First-principles data

According to MACE-MPA-0 (machine-learned potential), TlSbS3 (Pnma) has a bulk elastic modulus of 18 GPa.
At the PET-OMAD-S (machine-learned potential) level, monoclinic GeSi7 (Pm, No. 6) (fixed PbSi7 cell) shows a bulk elastic modulus of 60 GPa.
According to SevenNet-0 (machine-learned potential), hexagonal GaInS3 (P63/mmc, No. 194) has a bulk elastic modulus of 68 GPa.
Experiment gives ZnSe (F-43m) a bulk modulus of 62 GPa (zincblende, ultrasonic). According to DFT-PBE, ZnSe has a bulk elastic modulus of 61 GPa.
At the DFT (LDA) level, orthorhombic GeSSe (I212121, No. 24) (remark: doubtful: it relaxed to a cell whose proportions differ from the given one's by over 8%) shows a bulk elastic modulus of 26 GPa.
At the DFT-PBE level, cubic Al4P3N (P-43m, No. 215) shows a bulk elastic modulus of 99 GPa.
At the PET-OMAD-S (machine-learned potential) level, trigonal ZnSn2Se3 (P-3m1, No. 164) shows a bulk elastic modulus of 58 GPa.
According to DFT-PBEsol, trigonal Pb3SSeTe (P3m1, No. 156) has a bulk elastic modulus of 52 GPa.